According to PET-MAD-S 1.6 (machine-learned potential), ordered Mg0.375Zn0.625Te (Pm, No. 6) has an E_form of -0.77 eV/atom.
At the PBE level, WGeSi (I4mm, No. 107) shows an E_form of -0.10 eV/atom.
According to PET-OMat-S (machine-learned potential), InBP2 (R3m, No. 160) has a K0 of 83 GPa.
At the SevenNet-0+D3(BJ) (machine-learned potential) level, ScIn3O6 (P-3m1, No. 164) shows an average volume per atom of 13.4 Å³ per atom.
At the HSE06@PBE level, SrPbH4 (P4/nmm, No. 129) shows a calculated Eg of 1.27 eV.
According to vdW-DF-cx, FeB3N4 (P-6m2) (at 0.5 GPa) has a mean density of states in a window of roughly ±0.2 eV centred on EF of 0.161 states/eV per atom.
At the SevenNet-0 (machine-learned potential) level, LaY5Al2O12 (Cm, No. 8) shows an E_form of -3.44 eV/atom.
At the PBEsol level, LaYTi2Se6 (Fm-3m, No. 225) shows a mean density of states in a window of roughly ±0.2 eV centred on EF of 0.502 states/eV per atom.
As measured, GaP0.5As0.5 (alloy, F-43m) at ambient pressure has a band gap of 2.05 eV. According to GW (G0W0 from PBEsol), Ga2PAs (P3m1) (at 1.5 GPa) has a calculated Eg of 1.60 eV.
According to r2SCAN, InAl2GaO6 (R3, No. 146) has an εs of 12.4.
According to vdW-DF-cx, PbCaFeBiO6 (F-43m, No. 216) has a maximum site-projected spin moment of 2.387 μ_B.
At the HSE06@PBE level, K2Hg3Ge2S8 (C2, No. 5) (ε_[100] = +3%, uniaxial) shows a calculated smallest valence-to-conduction band gap at the same k-point of 3.048 eV.